compound & space group & case & theory & remark & result \\
\hline
rhombohedral MgScTe₂ & R-3m & interstitial H & r2SCAN & sensitive to the k-mesh & H binding energy (one added atom) 0.38 eV \\
Y$_6$Zr$_{21}$C$_{26}$ & Fm$\bar{3}$m, cubic & H in an interstitial position & r2SCAN & - & H binding energy (one added atom) 1.52 eV; effective volume of one added hydrogen atom -0.4 Å3; change in total magnetic moment of the cell on adding one H atom -0.96 μB \\
CmB$_6$ & Pm$\bar{3}$m, cubic & H in an interstitial position & r2SCAN & - & H binding energy (one added atom) -1.41 eV; effective volume of one added hydrogen atom 3.4 Å3; change in total magnetic moment of the cell on adding one H atom 0.00 μB \\
Mo$_3$Ge$_2$Si$_4$ & I4/mmm, tetragonal & H in an interstitial position & r2SCAN & - & H binding energy (one added atom) -1.10 eV; effective volume of one added hydrogen atom 3.0 Å3; change in total magnetic moment of the cell on adding one H atom 0.00 μB \\
LaAg$_2$Sb$_2$ & Cmcm, orthorhombic & H in an interstitial position & r2SCAN+rVV10 & - & H binding energy (one added atom) -0.30 eV; effective volume of one added hydrogen atom 2.8 Å3; change in total magnetic moment of the cell on adding one H atom 0.00 μB \\
Mo$_{20}$FeSi$_{42}$ & P2, monoclinic & H in an interstitial position & r2SCAN & - & H binding energy (one added atom) -1.53 eV; effective volume of one added hydrogen atom 4.0 Å3; change in total magnetic moment of the cell on adding one H atom 0.32 μB \\
LiBeSb & P6$_3$mc, hexagonal & H in an interstitial position & r2SCAN+rVV10 & - & H binding energy (one added atom) -1.18 eV; effective volume of one added hydrogen atom 11.0 Å3; change in total magnetic moment of the cell on adding one H atom 0.00 μB \\
MgCd2MnTe4 & I-4 & interstitial H & r2SCAN & - & H binding energy (one added atom) -0.91 eV; effective volume of one added hydrogen atom -2.7 Å3; change in total magnetic moment of the cell on adding one H atom 1 μB \\